Computed values

CoNi3Cu4 (space group Cmm2), neutral Co vacancy, 32-atom cell, chemical potentials of the pure elements
functional: PET-OMat-S (machine-learned potential)
ΔEf: 0.91 eV

NaUO4 (space group R-3m), neutral U vacancy, 24-atom cell
functional: LDA+U
net spin magnetic moment per cell: 5.349 μ_B
max. atomic spin moment ms: 0.613 μ_B

Y3InO (space group P63/mmc), S substitutional on O, 1 in every 6 substituted
functional: r²SCAN+D3(BJ)-ATM
substitutional energy: 2.92 eV

Zr3Pd3Zn2Al (space group Amm2), neutral Zn vacancy, 27 atoms/cell
functional: r2SCAN meta-GGA
density of states N(E) averaged over approximately EF ± 0.4 eV: 0.639 states/eV per atom

SrMgGe (space group Pnma), (100) surface, 11.6 Å film
functional: r2SCAN meta-GGA
vacuum work function: 4.21 eV

GeSiCSn (space group Pmc21), P substituting for Si, 1 in 8
functional: GGA-PBEsol
density of states N(E) averaged over approximately EF ± 0.4 eV: 0.141 states/eV per atom

CaHfN2 (space group R-3m), Mg substitutional on Ca, 1 in every 16 substituted
functional: DFT-LDA
calculated largest Eg near the Fermi energy: 0.388 eV
calculated ε(lowest unoccupied) − ε(highest occupied): 0.388 eV

La2CuAl3 (space group P63/mmc)
functional: r²SCAN+SOC
density of states N(E) averaged over approximately EF ± 0.4 eV: 0.510 states/eV per atom

orthorhombic perovskite CaVO3, Au substitutional on vanadium, 1 in every 8 substituted
functional: r2SCAN meta-GGA
substitutional energy: 7.76 eV

ScTaAl4 (space group F-43m), La substitutional on Sc, 1 in every 4 substituted
functional: r²SCAN+rVV10+SOC
substitutional energy: 1.45 eV

In3SbTe2 (space group Immm)
functional: GGA-PBEsol
cell volume per atom: 28.5 Å3/atom

IrRh3 (space group I4/mmm), Au substitutional on Rh (site 1 of 2), 1 in every 24 substituted
functional: GGA-PBEsol
remark: doubtful
substitutional energy: 0.71 eV

LaScAl2O6 (space group Imm2), (1 0 0) facet, 5.3 Å thick film
functional: GGA-PBEsol
remark: doubtful: the cells may differ in a second way, such as a distortion that only some of them made, so their differences needn't come from the stated change
conduction band minimum below the vacuum level: 1.83 eV

Y3Si2 (space group P4/mbm), neutral Si vacancy, 30 atoms/cell
functional: mBEEF
density of states N(E) averaged over approximately EF ± 0.4 eV: 0.774 states/eV per atom

HfVS2Se2, In substituting for V in a sheet, 1 in 6
functional: r2SCAN meta-GGA
lattice constant a: 3.573 angstrom
b: 6.207 angstrom
thickness d from the bottommost to the topmost atom: 3.155 angstrom
average bond length at the dopant site (6 nearest neighbors): 2.709 angstrom
ΔA_atom/A_atom: 2.105 %

VRuCoGa (space group P4mm), (110) surface, 8.4 Å film
functional: GGA-PBEsol
average nearest-neighbor distance ⟨dNN⟩: 2.404 angstrom
extent of the slab's atomic coordinates along the surface normal: 6.812 angstrom
shortest interatomic distance: 2.297 angstrom

Fe2Pt (space group Fd-3m), Ag substitutional on Pt, 1 in every 8 substituted
functional: r2SCAN meta-GGA
density of states N(E) averaged over approximately EF ± 0.4 eV: 0.491 states/eV per atom
spin polarisation in the vicinity of the Fermi level: -47.79 %
net spin magnetic moment per cell: 47.32 μ_B
max. atomic spin moment ms: 2.838 μ_B

V6AlSn (space group Pm-3)
functional: r²SCAN+SOC
remark: doubtful: the average over energy may be far from the value at the Fermi level itself, and can even change the other way
density of states N(E) averaged over approximately EF ± 0.4 eV: 1.363 states/eV per atom

ordered In0.8Al0.2P0.4Sb0.6 (space group C2)
functional: r2SCAN meta-GGA
shortest interatomic distance: 2.399 angstrom

Sc4CP2 (space group Pbam)
functional: HSEsol
calculated electronic band gap: 0.00 eV

cubic Laves phase PuPt2, Ti substitutional on Pu, 1 in every 8 substituted
functional: GGA-PBEsol
density of states N(E) averaged over approximately EF ± 0.4 eV: 2.081 states/eV per atom
spin polarisation in the vicinity of the Fermi level: 75.92 %
net spin magnetic moment per cell: 37.03 μ_B
max. atomic spin moment ms: 4.953 μ_B

La3GeSe2 (space group Immm), neutral Se self-interstitial, 30 atoms/cell
functional: GGA-PBEsol
density of states N(E) averaged over approximately EF ± 0.4 eV: 0.411 states/eV per atom

CsAcS2 (space group R-3m), (11-20) facet, 6.6 Å thick film
functional: HSE06 hybrid DFT
calculated lowest direct band-gap energy E_dir: 2.611 eV

CaS2O6 (space group R3), 2D sheet, 1 ML
functional: r2SCAN meta-GGA
conduction band minimum below the vacuum level: 1.95 eV

Rh3IrGe4 (space group Pm), neutral Ge vacancy (site 4 of 4), 32-atom cell, chemical potentials of the pure elements
functional: PET-OMat-S (machine-learned potential)
ΔEf: 2.84 eV

Fr2AgAsBr6 (space group Fm-3m), Ba substitutional on Fr, 1 in every 8 substituted
functional: r2SCAN meta-GGA
remark: doubtful
substitutional energy: -1.60 eV

ScHfZn2 (space group Fm-3m)
functional: DFT-LDA
density of states N(E) averaged over approximately EF ± 0.2 eV: 0.927 states/eV per atom
average Fermi velocity: 2.505 10⁵ m/s

MgAg2TiS4 (space group I-4), Br substitutional on S, 1 in every 16 substituted
functional: DFT-LDA
remark: doubtful: the moment doesn't fit the electron count, so bands are partly filled on this k-mesh
calculated largest Eg near the Fermi energy: 1.194 eV
calculated ε(lowest unoccupied) − ε(highest occupied): 0.000 eV

Y2Pt3NiGe4 (space group C222)
functional: r2SCAN meta-GGA
remark: doubtful: it relaxed to a cell whose proportions differ from the given one's by over 8%
density of states N(E) averaged over approximately EF ± 0.4 eV: 0.509 states/eV per atom

NaNpCO5 (space group Pmn21), (1 0 0) facet, 9.7 Å thick film
functional: HSE06 hybrid DFT
conduction band minimum below the vacuum level: 2.24 eV

Y4AsP2Se (space group P2/m), Te substitutional on Se, 1 in every 4 substituted
functional: GAM
remark: doubtful: it includes the strain energy of another functional's geometry
substitutional energy: 1.21 eV

MgNi2Ga (space group P4/mmm), (1 1 0) facet, 4.1 Å thick film
functional: HISS+SOC
calculated electronic band gap: 0.00 eV